Calculated properties

AgAu4Sn (P-6m2) by revTPSS (remark: doubtful: it includes the strain energy of another functional's geometry) -> formation enthalpy -0.1 eV/atom
lithium gallium oxide (P6_3/mmc) by MACE-MPA-0 (machine-learned potential) -> formation enthalpy -1.9 eV/atom
NbPt2S6 (C2/m) by PBE+D3(BJ) -> formation enthalpy -0.6 eV/atom
Ge4SnC3 (P3m1) by PET-OMAD-S (machine-learned potential) -> formation enthalpy 0.6 eV/atom
Al8P5As3 (Pm) by PBE+D3(BJ) -> formation enthalpy -0.5 eV/atom
CsRbSnClI5 (Imm2) by RPBE (remark: doubtful: it includes the strain energy of another functional's geometry) -> formation enthalpy -1.0 eV/atom
Pb8C7Ge (P3m1) by MACE-MPA-0 (machine-learned potential) (remark: doubtful: it includes the strain energy of another functional's geometry) -> formation enthalpy 1.3 eV/atom
Sc3InGa2N6 (P3m1) by PBEsol -> formation enthalpy -1.0 eV/atom
HfSn3S8 (P-4m2) by r²SCAN+D3(BJ) -> formation enthalpy -0.7 eV/atom
CdZnSe2 (R3m) by LDA -> formation enthalpy -0.6 eV/atom
BiGaSe2Te (R3m) by r²SCAN+rVV10 (remark: doubtful: it includes the strain energy of another functional's geometry) -> formation enthalpy -0.3 eV/atom
Zr3TiO6S2 (Pm) by rSCAN (remark: doubtful: it includes the strain energy of another functional's geometry) -> formation enthalpy -3.1 eV/atom